Simulation summary

Within HSE06+D3(BJ), the rhombohedral Al4C3 (11-20) surface (film thickness 6.7 Å) is found to have a CBM depth below vacuum of 3.0 eV.